Crystal; Space group; Method; Bulk modulus B_0 [GPa]
Ga₅Mn₂Hf; I4/mmm; r²SCAN; 99
NaBa2IO6; Fm-3m; r²SCAN; 88
Zn3(AsO4)2·4H2O; P-1; r²SCAN+rVV10; 56
AlCdSbS; Pca2₁; r²SCAN+rVV10; 56
Fe₂Sr₂Ge₂N; C2/m; r²SCAN; 56
Mn₂Ca₃O₇; I4/mmm; r²SCAN; 173
ZrBaTe₃; Pnma; r²SCAN; 35
TaInSr₂O₆; P2₁/c; r²SCAN+rVV10; 166